Within WC, hexagonal Ni3AuSn2 [P6/mmm, no. 191] (on the lattice of Ni3InSn2) is found to have a D(E) averaged from about 0.2 eV below to about 0.2 eV above E_F of 0.610 states/eV per atom and a largest atomic spin magnetic moment of 0.000 μ_B.

Within LDA, tetragonal Nb5Au [P4/mmm, no. 123] is found to have a D(E) averaged from about 0.2 eV below to about 0.2 eV above E_F of 1.025 states/eV per atom.

Within rev-vdW-DF2, 3R-TaSe2 (+1.5% shear strain between [1-100] and [11-20]) is found to have a D(E) averaged from about 0.2 eV below to about 0.2 eV above E_F of 0.816 states/eV per atom, an average Fermi velocity of 2.585 10⁵ m/s, a strain energy of 0.873 meV/atom and a shear stress σ_s of 0.806 GPa.

La2FeZnO6 [R-3] (at 15 GPa) was studied in PBEsol, where its D(E) averaged from about 0.2 eV below to about 0.2 eV above E_F equals 0.515 states/eV per atom, its spin polarisation near the Fermi level equals -100 % and its largest atomic spin magnetic moment equals 1.593 μ_B.

monoclinic VSnSSe3 [Cm, no. 8] (on the lattice of ZrSnSSe3) was studied in rVV10, where its D(E) averaged from about 0.2 eV below to about 0.2 eV above E_F equals 0.505 states/eV per atom, its spin polarisation near the Fermi level equals 82.15 % and its largest atomic spin magnetic moment equals 1.283 μ_B.

Within r²SCAN, orthorhombic MoZn3 [Pmm2, no. 25] (on the lattice of MoPd3) is found to have a D(E) averaged from about 0.2 eV below to about 0.2 eV above E_F of 0.350 states/eV per atom, an average Fermi velocity of 4.336 10⁵ m/s, an orientationally averaged unscreened plasma frequency of 3.750 eV and a direction-averaged resistivity scaling figure of merit (ρ_0λ) of 17.93 10⁻¹⁶ Ω m².

Within SG4, orthorhombic Pb7C3 [Imm2, no. 44] is found to have a D(E) averaged from about 0.2 eV below to about 0.2 eV above E_F of 0.414 states/eV per atom.

orthorhombic Sr2Ni3 [Immm, no. 71] was studied in HSE06, where its D(E) averaged from about 0.2 eV below to about 0.2 eV above E_F equals 0.427 states/eV per atom.

ZnGe [P-1] (on the lattice of AlGe) was studied in optB86b-vdW, where its D(E) averaged from about 0.2 eV below to about 0.2 eV above E_F equals 0.503 states/eV per atom and its average Fermi velocity equals 6.847 10⁵ m/s.

Within HSE06, tetragonal YCu5Te [P4/mmm, no. 123] is found to have a D(E) averaged from about 0.2 eV below to about 0.2 eV above E_F of 0.388 states/eV per atom.

Within r2SCAN+rVV10, tetragonal Sc2RuNi [P4/mmm, no. 123] is found to have a D(E) averaged from about 0.2 eV below to about 0.2 eV above E_F of 0.367 states/eV per atom and an average Fermi velocity of 4.666 10⁵ m/s.

Within WC, tetragonal Ti2As3S [P4mm, no. 99] (remark: doubtful) is found to have a D(E) averaged from about 0.2 eV below to about 0.2 eV above E_F of 0.338 states/eV per atom.

tetragonal RuPt2Zn [I-4m2, no. 119] was studied in HSE03, where its D(E) averaged from about 0.2 eV below to about 0.2 eV above E_F equals 0.527 states/eV per atom and its average Fermi velocity equals 2.833 10⁵ m/s.

Within LDA, hexagonal Mo3Rh2Co [P-6m2, no. 187] is found to have a D(E) averaged from about 0.2 eV below to about 0.2 eV above E_F of 1.006 states/eV per atom, a spin polarisation near the Fermi level of -5.74 % and a largest atomic spin magnetic moment of 0.395 μ_B.

Within r²SCAN, Sn3NbGa2N2 [P3m1] is found to have a D(E) averaged from about 0.2 eV below to about 0.2 eV above E_F of 0.411 states/eV per atom.

orthorhombic TaTiN2 [Pmn21, no. 31] was studied in rMS-RPBEl, where its D(E) averaged from about 0.2 eV below to about 0.2 eV above E_F equals 0.503 states/eV per atom.

B19 TiPd [Pmma] (+2.4% biaxial strain in the (100) plane) was studied in LDA, where its D(E) averaged from about 0.2 eV below to about 0.2 eV above E_F equals 1.204 states/eV per atom, its average Fermi velocity equals 2.781 10⁵ m/s, its strain energy equals 12.66 meV/atom and its mean in-plane stress σ_∥ (positive = tensile) equals 5.649 GPa.

tetragonal CoRh4Ti5 [P4/mmm, no. 123] was studied in r²SCAN, where its D(E) averaged from about 0.2 eV below to about 0.2 eV above E_F equals 1.226 states/eV per atom.

Within HSE12s, tetragonal Ti3Pd5 [P4/mmm, no. 123] (+1.6% biaxial strain in the (110) plane) (remark: doubtful: the k-mesh, or the interpolation on it, may be too coarse) is found to have a D(E) averaged from about 0.2 eV below to about 0.2 eV above E_F of 0.442 states/eV per atom.

cubic MgRhPdGa [F-43m, no. 216] was studied in r²SCAN, where its D(E) averaged from about 0.2 eV below to about 0.2 eV above E_F equals 0.419 states/eV per atom, its average Fermi velocity equals 5.381 10⁵ m/s, its orientationally averaged unscreened plasma frequency equals 5.529 eV and its direction-averaged resistivity scaling figure of merit (ρ_0λ) equals 12.73 10⁻¹⁶ Ω m².

tetragonal V3Cr [P4/mmm, no. 123] (on the lattice of Ta3Cr) was studied in WC (remark: doubtful), where its D(E) averaged from about 0.2 eV below to about 0.2 eV above E_F equals 1.835 states/eV per atom, its average Fermi velocity equals 2.731 10⁵ m/s and its largest atomic spin magnetic moment equals 1.276 μ_B.

trigonal NbMoS3Se [P3m1, no. 156] was studied in rVV10+SOC, where its D(E) averaged from about 0.2 eV below to about 0.2 eV above E_F equals 0.524 states/eV per atom.

Within HSE06, Ta2CrCo [Fm-3m] is found to have a D(E) averaged from about 0.2 eV below to about 0.2 eV above E_F of 0.427 states/eV per atom, a spin polarisation near the Fermi level of 53.08 %, a G_VRH of 99.42 GPa, a Young's modulus (Voigt–Reuss–Hill average) of 259.1 GPa, a stiffness matrix element C11 of 366.9 GPa and a stiffness matrix element C12 of 145.5 GPa.

Lu2AlSi2 [Immm] (on the lattice of Hf2AlSi2) was studied in HSEsol, where its D(E) averaged from about 0.2 eV below to about 0.2 eV above E_F equals 0.357 states/eV per atom.